the (100) rock-salt CZr surface was studied in r2SCAN+rVV10, where its surface formation energy equals 2.0 J/m^2. Experiment gives CZr (Fm-3m) a mean surface energy of 0.9 J/m².
Within r²SCAN, La3O18ReSi5Sr in P1, No. 1 is found to have a heat of formation of -3.1 eV per atom.